Computed values

r2SCAN meta-GGA gives Sn on Si's site next to interstitial O in alpha-quartz SiO2 (space group P3221) (charge -2, atom: O with 2 Si at 1.81 to 1.90 Å, 1 Sn at 2.04 Å and 1 O at 2.25 Å, part of the defect) a QTAIM atomic charge of O in the ground state of -1.51 e and a Bader charge difference Δq of O (defective minus pristine crystal) of 0.11 e.